## fluorinated (001)-oriented m-HfO2 slab with 7.6 bridge-bonded F atoms per nm², surface Hf atom (bonded to 5 O and 2 F, and to F of the adsorbate; 1.4 Å below the adsorbate-free surface's top heavy atom) beside intact adsorbed BF3, at a coverage of 0.95/nm²
PBEsol ΔSCF on r2SCAN+rVV10 geometries results
remark: its lab check passed, but had no case like this; one of several forms of this termination; the surface is metastable, as it has a lower form; less sure for a transition metal in a compound
Hf 4f7/2 binding energy shift relative to the substrate peak: 0.68 eV

## Ge(111) with a full monolayer of H, one bound to each top Ge atom, Hf atom (in C6H18HfN3; bonded to 3 N, and to Ge of the surface) of the adsorbed product of the step Ge-H* + Hf(NMe2)4 → Ge-Hf(NMe2)3* + HNMe2, at a coverage of 0.80/nm²
HSE06 ΔSCF on r2SCAN+rVV10 geometries results
remark: not checked against measurements; the product may have lower forms; less sure, as electrons probably drifted into a level that the hole pulls down; less sure for a transition metal in a compound
XPS chemical shift of Hf 4f7/2 with respect to Hf bonded to 4 N in TDMAHf vapor: -0.05 eV

## clean Si0.5Ge0.5(100)-p(2×2) with buckled dimers, Hf atom (bonded to 4 Cl, and to 2 Ge of the surface) of intact adsorbed HfCl4, at a coverage of 0.82/nm²
PBEsol ΔSCF on r2SCAN+rVV10 geometries results
remark: not checked against measurements; one random arrangement of the alloy; less sure, as electrons probably drifted into a level that the hole pulls down; less sure for a transition metal in a compound
Hf 4f7/2 core-level shift with respect to Hf bound to 4 Cl atoms in gaseous HfCl4: -2.24 eV

## hydroxylated m-ZrO2(-111) slab with 4.5 bridge-bonded OH per nm² of surface, Hf atom (in C4H12HfN2; bonded to 2 N, and to 4 O of the surface) of the adsorbed product of the step O-H* + O-Hf(NMe2)3* → (O)2Hf(NMe2)2* + HNMe2 (earlier: Hf(NMe2)4 binds at O-H and loses NMe2 as HNMe2), at a coverage of 0.75/nm²
PBEsol ΔSCF on r2SCAN+rVV10 geometries results
remark: not checked against measurements; the product may have lower forms; less sure for a transition metal in a compound
XPS chemical shift of Hf 4f7/2 with respect to Hf bonded to 4 N in TDMAHf vapor: -0.25 eV

## Mo(110), with half a layer of O in threefold hollows (2×1), Hf atom (in C12H30HfN3; bonded to 3 N, and to 2 O of the surface) of reacted Hf(NEt2)4 (split into C12H30HfN3 (on O) and C4H10N (on Mo)), coverage 0.55 per nm²
RPBE ΔSCF on r2SCAN+rVV10 geometries results
remark: not checked against measurements; other products may be lower; less sure for a transition metal in a compound
core-level Hf 4f7/2 binding-energy shift (relative to Hf bonded to 4 N in gaseous Hf(NEt2)4, after adding the adsorbate-free surface's work function): 0.63 eV

## AlN (10-10) face with all top aluminum sites singly occupied by OH and all top nitrogen sites singly occupied by hydrogen, Hf atom (in C8H25HfN4; bonded to 4 N, and to 2 O of the surface) of reacted Hf(NMe2)4 (split into C6H18HfN3 (on O) and C2H7N (with H from the slab, with no bond to the surface)), at a coverage of 1.08/nm²
r2SCAN ΔSCF on r2SCAN+rVV10 geometries results
remark: not checked against measurements; the surface is metastable, as it has a lower form; other products may be lower; less sure for a transition metal in a compound
XPS chemical shift of Hf 4f7/2 with respect to Hf bonded to 4 N in TDMAHf vapor: -0.58 eV
initial-state core-level binding-energy shift of Hf 4f7/2 relative to Hf bonded to 4 N in TDMAH gas: 0.25 eV
final-state part of the Hf 4f7/2 CLS vs. Hf bonded to 4 N in gas-phase TDMAH: -0.83 eV

## pristine (0001) facet of β-phase Si3N4, Hf atom (in C11H22HfN3; bonded to 3 N and 5 C, and to N of the surface) of reacted HfCp(NMe2)3 (split into C11H22HfN3 (on N and Si) and H (on N)), at a coverage of 0.67/nm²
r2SCAN ΔSCF on r2SCAN+rVV10 geometries results
remark: not checked against measurements; the surface is metastable, as it has a lower form; other products may be lower; less sure for a transition metal in a compound
ΔEB(Hf 4f7/2) vs. gas-phase CpHf[N(CH3)2]3 (Hf bonded to 3 N and 5 C): 1.69 eV
initial-state part of the Hf 4f7/2 shift (relative to Hf bonded to 3 N and 5 C in gaseous HfCp(NMe2)3): 2.81 eV
final-state (screening) part of the Hf 4f7/2 shift (relative to Hf bonded to 3 N and 5 C in gaseous HfCp(NMe2)3): -1.12 eV

## bare hexagonal La2O3(0001), Hf atom (bonded to 4 Cl, and to O of the surface) of intact adsorbed HfCl4, coverage 0.83 per nm²
HSE06 ΔSCF on r2SCAN+rVV10 geometries results
remark: not checked against measurements; a little less sure, as it converged slowly; less sure for a transition metal in a compound
Hf 4f7/2 core-level shift with respect to Hf bound to 4 Cl atoms in gaseous HfCl4: -2.60 eV

## H-covered Ru(0001) (θ = 1 ML, fcc sites), Hf atom (in C16H41HfN4, which has no bond to the surface; bonded to 4 N) of reacted Hf(NEt2)4 (turned into C16H41HfN4 (with H from the slab, with no bond to the surface)), at a coverage of 0.63/nm²
RPBE ΔSCF on r2SCAN+rVV10 geometries results
remark: not checked against measurements; other products may be lower; a charge-transfer final state, so the main line may lie higher; less sure for a transition metal in a compound
core-level Hf 4f7/2 binding-energy shift (relative to Hf bonded to 4 N in gaseous Hf(NEt2)4, after adding the adsorbate-free surface's work function): 0.91 eV

## θ-TaN(0001), with a full layer of NH in the places of the next N, Hf atom (in C6H18HfN3; bonded to 3 N, and to 3 N of the surface) of the adsorbed product of the step N-H* + Hf(NMe2)4 → N-Hf(NMe2)3* + HNMe2, at a coverage of 1.12/nm²
PBEsol ΔSCF on r2SCAN+rVV10 geometries results
remark: not checked against measurements; an idealized termination; the program warned about the relaxation's electronic state; the slab is probably too thin, so it may be 0.4 eV off; the product may have lower forms; less sure for a transition metal in a compound
ΔBE Hf 4f7/2 + φ (ref. Hf bonded to 4 N in gaseous Hf(NMe2)4, φ of the adsorbate-free surface): -2.22 eV

## H-terminated diamond(111) surface, one H atom per outermost C atom, Hf atom (in C6H18HfN3; bonded to 3 N, and to C of the surface) of the adsorbed product of the step C-H* + Hf(NMe2)4 → C-Hf(NMe2)3* + HNMe2, at a coverage of 1.14/nm²
PBEsol ΔSCF on r2SCAN+rVV10 geometries results
remark: not checked against measurements; the product may have lower forms; less sure, as electrons probably drifted into a level that the hole pulls down; less sure for a transition metal in a compound
XPS chemical shift of Hf 4f7/2 with respect to Hf bonded to 4 N in TDMAHf vapor: -0.22 eV

## bare Cu2O(111) surface, Hf atom (in C13H17HfO; bonded to O and 10 C, and to O of the surface) of reacted Hf(MeCp)2Me(OMe) (split into C13H17HfO (on O) and CH3 (on Cu)), at a coverage of 0.81/nm²
HSE06 ΔSCF on r2SCAN+rVV10 geometries results
remark: not checked against measurements; another termination may be more stable; the surface is metastable, as it has a lower form; includes a rearrangement of the slab; other products may be lower; less sure, as electrons probably drifted into a level that the hole pulls down; less sure for a transition metal in a compound
core-level Hf 4f7/2 binding-energy shift (relative to Hf bonded to O and 11 C in gaseous Hf(MeCp)2Me(OMe)): 0.77 eV